Relaxed structures from a DFT study of these cases:
- N on Si's site with added H near the interface of nitrided SiO2 on Si(001)
- N on Si's site near the interface of nitrided SiO2 on Si(001)

They can include metastable forms and reference structures, such as a clean host or a free molecule. Learned potentials proposed many of the starting structures, and made any amorphous part.

A periodic cell (H6N10O79Si168, charge +1, net moment 1 μB), relaxed in r2SCAN:
263
Lattice="12.1738 0 0 0 12.1738 0 0.1774 0.0424 29.7856" pbc="T T T"
O 0.744 5.804 0.145
O 4.859 9.878 0.168
O 7.216 2.625 0.327
Si 10.699 11.748 0.328
Si 1.611 0.317 0.361
Si 8.768 3.08 0.561
Si 4.023 5.417 0.558
Si 10.755 7.916 0.594
Si 6.357 10.394 0.61
Si 5.781 1.938 0.664
O 1.28 3.448 0.656
Si 8.473 7.03 0.733
Si 3.411 9.311 0.715
Si 0.069 6.386 1.562
Si 9.795 1.286 1.732
Si 1.409 2.236 1.746
Si 10.944 9.907 1.811
Si 4.845 3.69 1.897
Si 8.616 5.005 1.894
Si 3.749 7.33 1.878
Si 7.333 8.68 1.922
Si 6.103 0.062 2.008
Si 2.414 10.967 1.965
Si 11.642 1.871 3.102
Si 10.561 5.5 3.112
Si 1.832 6.813 3.13
Si 8.032 0.644 3.215
Si 6.728 4.363 3.182
Si 9.169 9.317 3.245
Si 3.073 2.998 3.255
Si 5.526 7.973 3.266
Si 0.594 10.339 3.251
Si 4.232 11.672 3.303
Si 0.032 0.058 4.538
Si 7.373 2.513 4.509
Si 11.052 3.686 4.512
Si 2.429 4.93 4.466
Si 9.873 7.395 4.49
Si 6.147 6.147 4.586
Si 1.248 8.558 4.612
Si 4.849 9.811 4.619
Si 3.693 1.27 4.696
Si 8.593 11.055 4.66
Si 5.58 1.889 5.932
Si 9.196 3.124 5.865
Si 0.656 4.342 5.887
Si 4.266 5.544 5.86
Si 8.022 6.755 5.862
Si 6.734 10.393 5.919
Si 1.827 0.652 5.971
Si 11.623 8.016 5.99
Si 3.019 9.21 6.02
Si 10.436 11.645 5.978
Si 4.94 3.741 7.236
Si 8.597 4.939 7.248
Si 7.37 8.555 7.25
Si 6.188 0.044 7.269
Si 9.795 1.314 7.256
Si 1.254 2.526 7.253
Si 0.042 6.144 7.279
Si 3.682 7.336 7.287
Si 11.053 9.868 7.41
Si 2.363 11.047 7.435
Si 8.011 0.64 8.629
Si 11.576 2.033 8.557
Si 3.086 3.159 8.577
Si 6.758 4.333 8.611
Si 10.392 5.565 8.628
Si 1.863 6.728 8.65
Si 5.542 7.924 8.615
Si 9.177 9.162 8.63
Si 4.359 11.545 8.581
Si 0.587 10.502 9.003
Si 3.911 1.323 9.746
Si 7.374 2.474 9.937
Si 10.995 3.757 9.979
Si 2.497 4.92 10.036
Si 6.155 6.129 10.018
Si 9.79 7.359 10.023
Si 4.955 9.742 10
Si 8.689 11 9.979
Si 1.267 8.509 10.072
H 2.534 0.684 10.401
N 0.118 11.663 10.369
Si 10.678 11.498 11.229
Si 5.556 1.842 11.318
Si 9.2 3.073 11.31
Si 6.819 10.342 11.321
Si 1.349 0.243 11.402
Si 0.657 4.253 11.351
Si 4.335 5.526 11.398
Si 7.984 6.706 11.392
Si 11.614 7.881 11.427
Si 3.127 9.075 11.395
Si 9.929 1.192 12.515
Si 1.204 2.33 12.61
Si 6.096 12.142 12.618
Si 4.97 3.656 12.67
Si 8.585 4.846 12.735
Si 7.349 8.528 12.744
Si 12.215 6.036 12.765
Si 3.724 7.315 12.841
Si 11.003 9.727 12.767
Si 2.405 10.827 12.779
Si 8.025 0.597 13.773
Si 3.14 2.953 13.922
Si 4.266 11.533 14.016
Si 11.619 1.781 14.052
Si 6.77 4.218 14.097
Si 10.407 5.38 14.13
Si 1.826 6.685 14.144
Si 9.16 9.149 14.1
Si 5.577 7.945 14.198
Si 0.596 10.278 14.231
Si 7.458 2.309 15.284
Si 2.515 4.759 15.313
Si 8.535 11.102 15.288
Si 3.749 1.195 15.353
Si 9.788 7.256 15.376
Si 11.039 3.539 15.499
Si 6.171 6.007 15.495
Si 4.947 9.848 15.539
Si 12.187 12.183 15.527
Si 1.17 8.453 15.619
Si 5.779 1.266 16.551
Si 1.868 0.88 16.73
Si 9.365 2.378 16.669
Si 0.887 3.83 16.7
Si 4.166 5.758 16.702
Si 7.928 6.944 16.725
Si 6.617 11.2 16.669
Si 10.114 12.146 16.692
Si 3.178 8.84 16.803
Si 11.366 8.035 16.896
H 10.797 9.412 16.919
O 3.694 7.297 16.984
O 7.244 8.462 16.997
O 1.395 2.366 17.272
H 5.633 1.877 17.899
O 0.749 4.869 17.945
O 2.345 12.105 17.981
O 8.994 3.191 18.087
O 4.205 5.116 18.203
N 9.955 11.31 18.233
N 7.179 10.783 18.33
N 3 9.442 18.439
O 0.411 10.457 18.374
Si 7.035 9.077 18.503
Si 1.955 10.76 18.811
Si 8.403 6.665 19.023
O 5.56 8.704 19.008
Si 8.466 11.642 19.088
Si 11.185 7.446 19.249
Si 11.197 10.558 19.209
O 8.189 1.071 19.27
O 8.13 8.264 19.4
Si 8.37 2.674 19.5
Si 0.838 5.198 19.529
O 7.135 5.819 19.541
Si 4.07 8.708 19.61
Si 3.802 5.554 19.724
N 9.942 6.187 19.669
O 0.425 6.766 19.715
O 6.897 3.264 19.881
O 3.713 7.159 19.928
O 2.333 4.95 20.078
N 10.968 9 20.054
O 11.871 4.314 20.261
O 1.971 11.011 20.403
O 11.326 11.692 20.382
Si 6.54 4.707 20.546
O 8.751 11.126 20.602
Si 10.359 4.774 20.691
O 4.94 4.891 20.667
N 9.385 3.28 20.783
O 4.046 9.599 20.967
Si 10.074 11.66 21.419
Si 2.922 10.566 21.637
Si 10.738 9.003 21.796
O 7.327 4.978 21.939
O 9.801 0.883 22.082
O 10.487 5.324 22.229
Si 9.297 2.39 22.306
O 9.432 8.174 22.253
O 3.479 11.936 22.284
O 10.479 10.487 22.425
O 12.046 8.47 22.591
O 2.17 9.706 22.764
O 7.833 2.242 23.026
O 5.834 0.513 23.076
O 10.373 2.999 23.332
Si 7.031 5.649 23.384
Si 4.296 0.323 23.549
Si 10.979 4.479 23.529
O 5.432 5.544 23.459
O 7.422 7.214 23.529
O 0.413 4.436 23.609
Si 0.948 9.114 23.62
Si 8.733 8.16 23.728
Si 6.975 1.232 23.981
O 2.881 5.259 24.002
O 3.839 1.776 24.146
O 8.389 9.647 24.305
O 7.769 4.787 24.542
O 7.91 0.076 24.563
Si 4.358 5.444 24.632
O 1.424 7.926 24.604
O 0.368 10.292 24.552
Si 1.561 4.653 24.715
H 9.64 7.518 24.674
O 4.14 11.405 24.736
O 10.355 5.039 24.905
Si 8.728 11 25.149
O 10.282 11.459 25.076
O 6.173 1.962 25.229
Si 4.616 2.468 25.424
O 4.651 4.09 25.474
O 4.505 6.798 25.506
O 1.876 3.31 25.551
Si 8.958 4.653 25.64
Si 11.659 10.934 25.729
O 1.078 5.662 25.86
O 5.346 9.401 25.891
Si 0.882 7.235 25.964
Si 4.344 10.664 26.141
O 11.484 7.451 26.229
O 9.037 3.156 26.255
Si 5.248 7.874 26.464
O 0.345 12.075 26.481
O 2.962 10.017 26.712
O 8.36 10.78 26.708
O 6.726 7.371 26.802
N 3.77 2.063 26.896
O 8.706 5.668 26.853
O 11.257 9.898 26.897
Si 2.287 2.952 27.077
O 1.679 7.787 27.244
O 4.843 11.76 27.247
O 9.201 8.217 27.254
Si 10.8 8.423 27.315
O 10.793 1.515 27.482
Si 8.136 7.027 27.485
Si 9.387 2.287 27.585
O 1.153 2.039 27.741
Si 2.85 8.753 27.732
Si 12.239 0.866 27.754
H 7.261 1.359 27.759
O 4.28 7.972 27.767
N 8.227 1.068 27.858
Si 4.209 0.864 28.042
O 2.333 4.265 28.057
Si 8.44 11.568 28.119
O 9.53 3.337 28.835
O 11.331 8.12 28.8
O 9.861 11.35 28.898
O 2.95 0.435 28.975
O 5.35 1.495 29.009
O 7.297 10.873 29.032
O 7.925 6.819 29.064
H 5.118 5.664 29.192
O 2.549 9.214 29.24
N 0.211 0.129 29.341
Si 2.084 4.731 29.607

A periodic cell (H6N10O79Si168, charge +2), relaxed in r2SCAN:
263
Lattice="12.1738 0 0 0 12.1738 0 0.1774 0.0424 29.7856" pbc="T T T"
O 0.728 5.791 0.157
O 4.858 9.891 0.189
Si 10.696 11.761 0.33
Si 1.613 0.311 0.362
O 7.213 2.614 0.355
Si 8.76 3.088 0.566
Si 4.012 5.424 0.553
Si 10.755 7.933 0.601
Si 6.356 10.405 0.615
Si 5.772 1.937 0.666
O 1.291 3.432 0.655
Si 8.468 7.046 0.733
Si 3.407 9.321 0.713
Si 0.067 6.397 1.567
Si 9.792 1.296 1.761
Si 1.408 2.239 1.765
Si 10.93 9.923 1.837
Si 4.834 3.704 1.909
Si 8.601 5.019 1.909
Si 3.747 7.336 1.889
Si 7.327 8.686 1.949
Si 6.095 0.067 2.041
Si 2.411 10.973 1.988
Si 11.641 1.88 3.117
Si 10.55 5.52 3.111
Si 1.829 6.83 3.13
Si 8.026 0.651 3.234
Si 6.713 4.371 3.184
Si 3.076 3.001 3.272
Si 5.515 7.979 3.283
Si 9.155 9.336 3.269
Si 0.583 10.358 3.264
Si 4.226 11.673 3.325
Si 7.339 2.529 4.528
Si 11.046 3.712 4.517
Si 2.434 4.954 4.474
Si 9.869 7.406 4.516
Si 12.199 0.076 4.573
Si 6.134 6.145 4.618
Si 1.247 8.567 4.624
Si 3.679 1.276 4.731
Si 4.851 9.81 4.654
Si 8.579 11.069 4.707
Si 9.169 3.154 5.842
Si 0.66 4.373 5.874
Si 4.261 5.52 5.898
Si 8.011 6.767 5.878
Si 1.815 0.659 6.009
Si 5.572 1.88 5.97
Si 11.619 8.043 6.006
Si 3.016 9.21 6.035
Si 6.716 10.415 5.967
Si 10.43 11.665 6.01
Si 9.742 1.367 7.235
Si 1.256 2.582 7.243
Si 6.152 0.05 7.348
Si 4.892 3.703 7.304
Si 8.579 4.951 7.27
Si 0.046 6.166 7.29
Si 3.687 7.333 7.309
Si 7.375 8.566 7.282
Si 11.07 9.887 7.45
Si 2.38 11.036 7.46
Si 11.531 2.133 8.497
Si 6.744 4.312 8.628
Si 10.379 5.611 8.633
Si 5.548 7.919 8.636
Si 8.015 0.652 8.655
Si 3.065 3.051 8.661
Si 1.878 6.697 8.667
Si 9.185 9.184 8.651
Si 4.321 11.576 8.667
Si 0.64 10.463 9.042
H 11.902 0.985 9.34
Si 3.525 1.149 9.999
Si 7.31 2.452 9.977
Si 10.966 3.817 9.982
Si 2.497 4.881 10.041
Si 6.158 6.117 10.032
Si 9.799 7.386 10.043
Si 4.973 9.744 10.018
Si 8.761 11.029 10.014
Si 1.312 8.473 10.095
N 0.277 11.554 10.45
Si 1.635 0.292 11.273
Si 5.441 1.784 11.288
Si 9.189 3.056 11.303
Si 6.858 10.348 11.327
Si 10.816 11.481 11.254
Si 0.659 4.228 11.364
Si 4.335 5.499 11.409
Si 7.993 6.697 11.401
Si 11.641 7.872 11.441
Si 3.159 9.073 11.427
Si 9.981 1.179 12.498
Si 1.241 2.284 12.59
Si 6.115 12.149 12.622
Si 4.98 3.622 12.666
Si 8.602 4.833 12.736
Si 12.234 6.02 12.772
Si 3.749 7.3 12.847
Si 7.376 8.529 12.751
Si 11.051 9.713 12.796
Si 2.457 10.861 12.784
Si 8.07 0.588 13.752
Si 3.146 2.946 13.929
Si 11.663 1.775 14.048
Si 4.312 11.511 14.036
Si 6.785 4.197 14.091
Si 10.424 5.374 14.139
Si 9.188 9.14 14.109
Si 1.846 6.679 14.156
Si 5.598 7.933 14.208
Si 0.653 10.282 14.233
Si 7.494 2.293 15.268
Si 2.537 4.753 15.315
Si 8.561 11.098 15.285
Si 3.78 1.187 15.355
Si 9.81 7.248 15.386
Si 11.065 3.527 15.489
Si 6.197 5.991 15.488
Si 12.213 12.176 15.529
Si 1.201 8.454 15.623
Si 4.984 9.837 15.557
Si 5.814 1.26 16.55
Si 1.899 0.87 16.735
Si 9.396 2.369 16.673
Si 0.914 3.821 16.716
Si 4.186 5.75 16.715
Si 7.945 6.931 16.739
Si 6.643 11.193 16.675
Si 10.142 12.134 16.695
Si 3.208 8.833 16.818
Si 11.392 8.033 16.903
H 10.821 9.409 16.915
O 3.727 7.292 16.989
O 7.254 8.445 17.006
O 1.419 2.356 17.275
H 5.684 1.886 17.892
O 0.764 4.857 17.956
O 2.369 12.095 17.986
O 9.016 3.183 18.084
O 4.224 5.107 18.212
N 9.98 11.304 18.237
N 7.209 10.775 18.33
O 0.431 10.449 18.38
Si 7.055 9.072 18.512
N 3.023 9.434 18.451
Si 1.975 10.752 18.818
Si 8.423 6.66 19.037
O 5.583 8.707 19.028
Si 8.491 11.637 19.092
Si 11.219 10.555 19.218
O 8.212 1.066 19.27
Si 11.206 7.444 19.259
O 8.155 8.26 19.404
Si 8.392 2.669 19.501
Si 0.857 5.193 19.541
O 7.155 5.818 19.557
Si 4.091 8.703 19.627
Si 3.821 5.547 19.736
N 9.964 6.184 19.674
O 0.447 6.762 19.72
O 6.919 3.26 19.88
O 3.737 7.152 19.935
O 2.353 4.944 20.085
N 10.989 8.997 20.063
O 11.889 4.312 20.275
O 1.984 11.004 20.41
O 11.346 11.69 20.39
Si 6.559 4.699 20.554
O 8.772 11.123 20.607
Si 10.376 4.77 20.697
O 4.959 4.88 20.675
N 9.402 3.276 20.786
O 4.056 9.59 20.985
Si 10.093 11.66 21.426
Si 2.932 10.563 21.647
Si 10.751 9.002 21.805
O 7.337 4.967 21.953
O 9.814 0.881 22.092
O 10.493 5.325 22.234
Si 9.309 2.389 22.311
O 9.441 8.176 22.259
O 3.486 11.936 22.289
O 10.495 10.487 22.434
O 12.054 8.464 22.605
O 2.176 9.711 22.779
O 7.844 2.243 23.033
O 5.84 0.52 23.08
O 10.377 3.001 23.343
Si 7.034 5.65 23.388
Si 10.983 4.483 23.534
O 5.435 5.547 23.467
O 7.426 7.216 23.53
Si 4.301 0.33 23.55
O 0.416 4.439 23.615
Si 0.955 9.114 23.63
Si 8.737 8.161 23.729
Si 6.981 1.236 23.984
O 2.884 5.262 24.013
O 3.844 1.782 24.15
O 8.39 9.648 24.312
O 7.909 0.079 24.576
O 7.768 4.796 24.557
Si 4.361 5.447 24.639
O 1.434 7.929 24.619
O 0.369 10.288 24.567
Si 1.562 4.656 24.72
H 9.639 7.522 24.682
O 4.146 11.417 24.744
O 10.36 5.047 24.911
O 10.28 11.461 25.09
O 6.18 1.965 25.238
Si 8.726 11 25.153
Si 4.622 2.472 25.426
O 4.652 4.093 25.486
O 4.506 6.797 25.52
O 1.873 3.309 25.556
Si 8.963 4.664 25.645
Si 11.659 10.936 25.735
O 1.078 5.661 25.87
O 5.348 9.404 25.894
Si 0.888 7.235 25.973
Si 4.346 10.667 26.14
O 11.491 7.457 26.244
O 9.042 3.166 26.263
Si 5.251 7.879 26.468
O 0.343 12.081 26.489
O 2.962 10.021 26.713
O 8.353 10.779 26.716
O 6.731 7.38 26.809
N 3.772 2.064 26.902
O 8.715 5.674 26.866
O 11.258 9.91 26.915
Si 2.29 2.953 27.078
O 1.685 7.783 27.259
O 9.207 8.225 27.274
Si 10.805 8.433 27.324
O 4.844 11.755 27.259
O 10.798 1.53 27.509
Si 8.14 7.034 27.488
Si 9.387 2.296 27.586
H 7.267 1.355 27.662
Si 2.854 8.757 27.73
Si 12.242 0.873 27.755
N 8.223 1.077 27.849
O 1.163 2.038 27.756
O 4.287 7.983 27.777
Si 4.207 0.862 28.041
O 2.331 4.267 28.061
Si 8.435 11.579 28.116
O 9.52 3.341 28.846
O 11.336 8.139 28.815
O 9.853 11.375 28.908
O 2.951 0.43 28.984
O 5.341 1.491 29.022
O 7.299 10.886 29.047
O 7.92 6.83 29.071
H 5.117 5.667 29.195
O 2.551 9.227 29.242
N 0.211 0.134 29.355
Si 2.074 4.728 29.606

A periodic cell (H6N10O79Si168, charge +2), relaxed in r2SCAN:
263
Lattice="12.1738 0 0 0 12.1738 0 0.1774 0.0424 29.7856" pbc="T T T"
O 0.772 5.782 0.167
O 4.864 9.823 0.191
O 7.222 2.6 0.345
Si 10.701 11.722 0.325
Si 1.613 0.288 0.359
Si 8.775 3.053 0.561
Si 4.046 5.378 0.579
Si 10.769 7.876 0.596
Si 6.36 10.36 0.608
Si 5.787 1.912 0.672
O 1.29 3.422 0.668
Si 8.488 6.989 0.737
Si 3.409 9.263 0.728
Si 0.085 6.349 1.58
Si 9.805 1.26 1.734
Si 1.419 2.205 1.749
Si 10.951 9.874 1.805
Si 4.872 3.659 1.927
Si 8.633 4.967 1.912
Si 3.748 7.28 1.908
Si 7.345 8.644 1.913
Si 6.107 0.031 2.007
Si 2.418 10.935 1.964
Si 11.651 1.841 3.106
Si 10.577 5.454 3.129
Si 8.038 0.615 3.21
Si 6.765 4.318 3.221
Si 1.834 6.745 3.171
Si 9.177 9.28 3.239
Si 0.599 10.3 3.247
Si 3.084 2.97 3.259
Si 5.545 7.934 3.264
Si 4.239 11.641 3.298
Si 0.042 0.024 4.532
Si 11.07 3.64 4.542
Si 2.422 4.854 4.53
Si 9.874 7.355 4.484
Si 7.423 2.461 4.557
Si 6.162 6.116 4.598
Si 1.253 8.519 4.612
Si 4.869 9.779 4.604
Si 8.59 11.024 4.643
Si 3.714 1.248 4.686
Si 1.848 0.629 5.947
Si 5.59 1.869 5.935
Si 9.261 3.056 5.942
Si 4.276 5.52 5.87
Si 8.038 6.719 5.874
Si 6.742 10.364 5.916
Si 0.644 4.24 5.979
Si 11.628 7.954 5.977
Si 3.043 9.169 5.994
Si 10.434 11.602 5.953
Si 4.953 3.725 7.239
Si 6.191 0.024 7.257
Si 8.617 4.899 7.264
Si 0.05 6.102 7.295
Si 3.692 7.322 7.288
Si 7.38 8.528 7.25
Si 9.867 1.206 7.353
Si 1.248 2.387 7.375
Si 11.033 9.818 7.359
Si 2.412 11.033 7.373
Si 7.996 0.612 8.633
Si 3.097 3.179 8.59
Si 6.764 4.323 8.619
Si 10.431 5.45 8.646
Si 1.851 6.782 8.645
Si 5.546 7.923 8.615
Si 9.193 9.112 8.633
Si 4.363 11.556 8.58
Si 11.685 1.629 8.844
Si 0.579 10.573 8.853
Si 3.964 1.359 9.736
Si 7.387 2.468 9.939
Si 11.046 3.612 10.023
Si 2.493 4.967 10.036
Si 6.159 6.131 10.017
Si 9.81 7.291 10.02
Si 4.948 9.752 9.99
Si 8.656 10.967 9.965
N 12.166 12.154 10.041
Si 1.239 8.606 10.061
H 2.541 0.722 10.351
Si 10.607 11.632 11.172
Si 1.326 0.421 11.324
Si 5.572 1.869 11.332
Si 9.184 3.102 11.332
Si 6.795 10.354 11.328
Si 0.665 4.304 11.365
Si 4.332 5.561 11.397
Si 7.98 6.722 11.392
Si 11.607 7.922 11.406
Si 3.109 9.125 11.381
Si 9.887 1.247 12.555
Si 1.22 2.416 12.642
Si 6.082 12.163 12.62
Si 4.974 3.693 12.671
Si 8.579 4.883 12.745
Si 7.345 8.552 12.737
Si 11.034 9.814 12.69
Si 2.329 10.896 12.711
Si 12.211 6.093 12.764
Si 3.712 7.361 12.83
Si 7.991 0.625 13.799
Si 3.16 2.995 13.945
Si 9.172 9.221 14.044
Si 4.215 11.582 13.978
Si 11.617 1.817 14.054
Si 6.766 4.253 14.105
Si 10.405 5.425 14.127
Si 1.825 6.726 14.141
Si 5.567 7.981 14.189
Si 0.583 10.325 14.215
Si 7.442 2.346 15.3
Si 2.513 4.802 15.313
Si 9.794 7.325 15.343
Si 8.53 11.13 15.289
Si 3.742 1.223 15.358
Si 12.177 0.045 15.527
Si 11.033 3.579 15.497
Si 6.167 6.05 15.49
Si 4.916 9.889 15.51
Si 1.159 8.497 15.606
Si 5.769 1.288 16.559
Si 1.86 0.91 16.734
Si 9.36 2.41 16.672
Si 0.883 3.866 16.697
Si 4.163 5.798 16.701
Si 7.932 6.996 16.703
Si 6.605 11.223 16.66
Si 10.106 12.175 16.695
Si 3.165 8.879 16.797
Si 11.361 8.073 16.89
H 10.79 9.449 16.909
O 3.681 7.337 16.965
O 7.228 8.501 16.983
O 1.387 2.399 17.262
H 5.604 1.889 17.909
O 0.746 4.906 17.935
O 2.33 12.136 17.983
O 8.996 3.22 18.086
O 4.196 5.15 18.194
N 9.944 11.333 18.227
N 7.164 10.809 18.319
N 2.99 9.475 18.43
O 0.399 10.483 18.371
Si 7.02 9.104 18.497
Si 1.942 10.789 18.814
Si 8.402 6.691 19.01
O 5.545 8.727 18.993
Si 8.452 11.667 19.083
Si 11.177 7.468 19.249
Si 11.185 10.579 19.209
O 8.178 1.096 19.252
O 8.119 8.288 19.385
Si 8.364 2.698 19.498
Si 0.832 5.223 19.524
O 7.132 5.837 19.506
Si 4.057 8.734 19.604
Si 3.793 5.582 19.72
N 9.936 6.209 19.662
O 0.419 6.791 19.709
O 6.889 3.29 19.867
O 3.695 7.186 19.913
N 10.954 9.02 20.048
O 2.328 4.971 20.069
O 11.861 4.333 20.242
O 1.961 11.033 20.405
O 11.311 11.71 20.381
Si 6.538 4.737 20.53
O 8.735 11.146 20.593
Si 10.353 4.79 20.688
O 4.939 4.926 20.654
N 9.376 3.298 20.781
O 4.035 9.62 20.96
Si 10.059 11.675 21.417
Si 2.908 10.577 21.641
Si 10.718 9.014 21.794
O 7.333 5.013 21.916
O 9.786 0.899 22.075
O 10.497 5.335 22.226
O 9.41 8.184 22.244
Si 9.283 2.404 22.305
O 3.469 11.938 22.299
O 10.459 10.499 22.421
O 12.025 8.475 22.584
O 2.152 9.703 22.754
O 7.819 2.248 23.022
O 5.833 0.5 23.089
O 10.363 3.009 23.326
Si 7.035 5.644 23.379
Si 10.986 4.483 23.525
O 5.439 5.511 23.46
O 7.413 7.212 23.542
Si 4.294 0.315 23.564
O 0.419 4.425 23.605
Si 0.937 9.103 23.615
Si 8.722 8.162 23.726
Si 6.975 1.23 23.984
O 2.887 5.243 24.009
O 3.842 1.77 24.158
O 8.375 9.648 24.304
O 7.788 4.774 24.522
O 7.926 0.084 24.565
Si 4.365 5.428 24.636
O 1.415 7.904 24.585
O 0.364 10.269 24.566
Si 1.563 4.639 24.717
H 9.642 7.526 24.663
O 4.137 11.395 24.75
O 10.368 5.039 24.905
O 10.283 11.439 25.09
O 6.179 1.955 25.239
Si 8.724 10.995 25.151
Si 4.621 2.459 25.435
O 4.653 4.081 25.493
O 4.522 6.786 25.5
O 1.872 3.296 25.559
Si 8.969 4.642 25.631
Si 11.659 10.914 25.743
O 1.077 5.649 25.86
O 5.348 9.388 25.904
Si 0.879 7.223 25.952
O 11.482 7.443 26.223
Si 4.348 10.653 26.153
O 9.048 3.146 26.252
Si 5.253 7.86 26.47
O 0.347 12.059 26.487
O 2.969 10.011 26.738
O 8.349 10.768 26.708
O 8.707 5.656 26.841
O 6.729 7.364 26.828
N 3.771 2.048 26.904
O 11.26 9.885 26.922
Si 2.289 2.936 27.081
O 1.675 7.781 27.231
O 9.206 8.202 27.28
Si 10.806 8.404 27.324
O 4.856 11.748 27.258
O 10.796 1.5 27.495
Si 8.143 7.006 27.493
Si 9.389 2.275 27.581
H 7.265 1.343 27.715
Si 2.851 8.731 27.735
Si 12.242 0.851 27.756
O 1.159 2.022 27.754
O 4.277 7.945 27.768
N 8.226 1.057 27.855
Si 4.212 0.849 28.047
O 2.34 4.247 28.067
Si 8.432 11.555 28.118
O 9.528 3.322 28.838
O 11.345 8.08 28.805
O 9.85 11.336 28.906
O 2.956 0.408 28.982
O 5.342 1.487 29.022
O 7.289 10.856 29.034
O 7.945 6.766 29.072
H 5.148 5.642 29.223
N 0.212 0.105 29.344
O 2.55 9.164 29.256
Si 2.102 4.701 29.617
